Computed values

crystal	case	theory	remark	result
amorphous indium gallium zinc oxide with an atomic ratio of In:Ga:Zn = 1:3:6	O atom (neighbours Ga at 1.83 Å (which has 4 O), Zn at 1.85 Å (3 O), Zn at 2.01 Å (4 O); 2.59 Å from the defect) at an O vacancy (charge 0; the missing O was bonded to 2 Ga and 1 Zn; nearest metals Ga at 1.5 Å, Ga at 1.6 Å, Zn at 2.4 Å, Ga at 3.3 Å and Zn at 3.5 Å)	r²SCAN ΔSCF	not checked against measurements; a learned potential made the glass	oxygen 1s core-level binding energy minus its mean value in the film without defects 0.02 eV
amorphous Al2O3 between Mo(110) electrodes with 6.2 more O per nm²	O atom (bonded to 3 Al at 1.76 to 1.94 Å; 2.7 Å from the defect's centre; 3.6 Å into the amorphous Al2O3 from the electrode's outer plane) at interstitial Cl (2.2 Å into the amorphous Al2O3 from the electrode's outer plane) in a stack	LAK ΔSCF on r²SCAN geometries	atoms' shifts narrowly missed their lab check; one small model of the interface; the stack has a lower, rebuilt form; includes a wider rearrangement of the stack	XPS binding-energy shift of O 1s from the same atom's defect-free value -0.89 eV
amorphous indium gallium zinc oxide with an atomic ratio of In:Ga:Zn = 1:2:1	O atom (neighbours Ga at 2.00 Å (which has 6 O), Zn at 2.02 Å (4 O), In at 2.19 Å (6 O), In at 2.19 Å (5 O)), quenched, defect-free, sample ID 8	LAK ΔSCF on r²SCAN geometries	not checked against measurements; a learned potential made the glass	oxygen 1s core-level binding energy minus its mean value in the film without defects -0.27 eV
bare Mo(110)	O atom (bonded to C and Ti, and to Mo of the surface; one of 4 alike) of intact adsorbed Ti(OMe)4, coverage 0.89 per nm²	RPBE ΔSCF on r²SCAN+rVV10 geometries	not checked against measurements	core-level O 1s binding-energy shift (relative to O bonded to C and Ti in gaseous Ti(OMe)4, after adding the adsorbate-free surface's work function) -0.81 eV
amorphous indium gallium zinc oxide with an atomic ratio of In:Ga:Zn = 1:1:2	O atom (neighbours Zn at 1.89 Å (which has 4 O), Zn at 1.96 Å (4 O), In at 2.14 Å (5 O); 2.31 Å from the defect) at an O vacancy (charge +2; the missing O was bonded to 2 In and 2 Zn; nearest metals Zn at 2.3 Å, In at 2.3 Å, In at 2.3 Å, Zn at 2.8 Å and Zn at 3.2 Å)	LAK ΔSCF on r²SCAN geometries	not checked against measurements; a learned potential made the glass; without the cell's charged background, about 0.2 eV higher per unit of positive charge	oxygen 1s core-level binding energy minus its mean value in the film without defects -0.16 eV
gaseous ethanol (EtOH)	O atom (bonded to H and C), isolated molecule	CCSD(T) with a fixed core hole on r²SCAN+rVV10 geometries	-	XPS chemical shift of O 1s vs. O bonded to 2 H in H2O(g) -1.05 eV
baddeleyite (zirconia)	titanium incorporated on the zirconium sublattice paired with nitrogen incorporated on the oxygen sublattice, charge +3, on the O site with 3 Zr at 2.05 to 2.16 Å, atom: O with 1 N at 1.46 Å, 1 Ti at 1.98 Å and 2 Zr at 2.43 to 2.75 Å, 1.5 Å from the defect	r²SCAN ΔSCF	such values missed their lab check	O 1s XPS chemical shift vs. the equivalent site in the defect-free crystal 2.89 eV; O 1s core-level shift with respect to the site-averaged pristine bulk value 2.67 eV; initial-state term of ΔEB(O 1s) (defective minus perfect crystal, same site) 2.91 eV; screening contribution to the O 1s binding-energy shift with respect to the corresponding site in the pristine crystal -0.02 eV
HfO2/SiO2 on Si(001)	O atom (bonded to 2 Si at 1.60 to 1.75 Å with an angle of 160°; 3.3 Å from the defect's centre; 0.1 Å into the Si from the Si/SiO2 interface at the channel's upper face) at interstitial H (charge -1; 0.9 Å into the Si from the Si/SiO2 interface at the channel's upper face) in a stack	HSE06 ΔSCF	atoms' shifts narrowly missed their lab check; one small model of the interface; includes this model's interface dipole	ΔBE of O 1s (reference: mean line inside the a-SiO2 on top of the channel, defect absent) -2.44 eV
hydroxylated anatase TiO2(001), with 4.7 terminal OH per nm²	O atom (bonded to C and Hf, and to Ti of the surface; one of 3 alike) of intact adsorbed Hf(OMe)4, coverage 0.78 per nm²	HSE06 ΔSCF on r²SCAN+rVV10 geometries	not checked against measurements; the real surface's full reconstruction is left out	ΔBE(O 1s) vs. O bonded to C and Hf in Hf(OMe)4(g) 0.41 eV
Al2O3 on (110) In0.5Ga0.5As	O atom (bonded to 3 Al at 1.76 to 1.86 Å; 3.3 Å from the defect's centre; 1.7 Å into the amorphous Al2O3 from the interface) at a Ga dangling bond (backed by three As) with added F (charge 0; 0.6 Å into the In0.5Ga0.5As from the interface) in a stack	HSE06 ΔSCF	atoms' shifts narrowly missed their lab check; one small model of the interface; the alloy is an ordered stand-in	ΔBE(O 1s) vs. the interior mean of defect-free amorphous Al2O3 -0.76 eV
fluorine-terminated m-HfO2(001) with a bridging F density of 7.6 nm⁻²	O atom (bonded to H and C; donating an H bond to O) of intact adsorbed acetylacetone (enol), at a coverage of 0.95/nm²	HSE06 ΔSCF on r²SCAN+rVV10 geometries	not checked against measurements; one of several forms of this termination; the surface is metastable, as it has a lower form	O 1s core-level shift (CLS) vs. O bonded to H and C in gas-phase Hacac 0.98 eV
a-HfO2/a-InGaZn4O7 stack	O atom (bonded to 3 Hf at 2.02 to 2.23 Å; 0.6 Å from the defect's centre; 3.7 Å into the amorphous HfO2 from the interface) at an O vacancy (charge +2; 3.7 Å into the amorphous HfO2 from the interface) in a stack	PBEsol ΔSCF on HSE06 geometries	atoms' shifts narrowly missed their lab check; one small model of the interface; includes a wider rearrangement of the stack; atoms move off their sites; the defect has rebonded away from its first site	XPS binding-energy shift of O 1s from the same atom's defect-free value 0.75 eV; initial-state term of ΔEB(O 1s) relative to the same atom in the defect-free model 0.74 eV; final-state component of the O 1s CLS vs. the same atom in the defect-free cell 0.01 eV
SiO2/Al0.25Ga0.75N (polar faces)	O atom (bonded to 1 Si at 1.63 Å and 2 Ga at 1.93 to 2.06 Å; 1.8 Å from the defect's centre; 0.6 Å into the amorphous SiO2 from the interface at the metal face (0001) of Al0.25Ga0.75N) at a Ga dangling bond (backed by three N) with added F (charge 0; at the interface at the metal face (0001) of Al0.25Ga0.75N) in a stack	PBEsol ΔSCF on HSE06 geometries	atoms' shifts narrowly missed their lab check; one small model of the interface; the passivant doesn't stay bonded at the defect; the defect has rebonded away from its first site	XPS binding-energy shift of O 1s from the same atom's defect-free value 0.86 eV; initial-state term of ΔEB(O 1s) relative to the same atom in the defect-free model 1.13 eV; final-state component of the O 1s CLS vs. the same atom in the defect-free cell -0.27 eV
amorphous In-Ga-Zn oxide (In:Ga:Zn = 1:4:1)	O atom (neighbours Ga at 1.84 Å (which has 4 O), Ga at 1.86 Å (4 O), Zn at 2.01 Å (4 O); 2.18 Å from the defect) at an O vacancy (charge +2; the missing O was bonded to 2 Ga and 1 Zn; nearest metals Ga at 2.0 Å, Ga at 2.3 Å, Ga at 2.6 Å, Zn at 2.7 Å and In at 3.4 Å)	LAK ΔSCF on r²SCAN geometries	not checked against measurements; a learned potential made the glass; includes a lasting rearrangement of the glass; without the cell's charged background, about 0.2 eV higher per unit of positive charge	oxygen 1s core-level binding energy minus its mean value in the film without defects 0.40 eV
a-Ga-Zn-O (cation ratio Ga:Zn = 1:1)	O atom (neighbours Zn at 1.93 Å (which has 4 O), Ga at 1.94 Å (4 O), Ga at 1.96 Å (5 O); 3.5 Å from the defect) at interstitial H (charge -1; as H on metal; nearest metals Ga at 1.5 Å, Zn at 2.1 Å, Ga at 2.7 Å, Zn at 2.9 Å and Ga at 3.1 Å)	r²SCAN ΔSCF	not checked against measurements; a learned potential made the glass; usually not the lowest form at this charge; without the cell's charged background, about 0.2 eV higher per unit of positive charge	oxygen 1s core-level binding energy minus its mean value in the film without defects -0.68 eV
α-cristobalite SiO2(101) with 4.9 single silanols per nm²	O atom (in C9H17N2O3Zr; bonded to O and C; accepting an H bond from O) of the adsorbed product of the step O-Zr(C5H5)(NMe2)2* + O3 → O-Zr(C5H5)(NMe2)(NMeCH2-OOOH)* (earlier: ZrCp(NMe2)3 binds at O-H and loses NMe2 as HNMe2), coverage 0.61 per nm²	PBEsol ΔSCF on r²SCAN+rVV10 geometries	not checked against measurements; the product may have lower forms; less sure, as electrons probably drifted into a level that the hole pulls down	O 1s binding energy minus that of O bonded to O in gaseous O3 -2.59 eV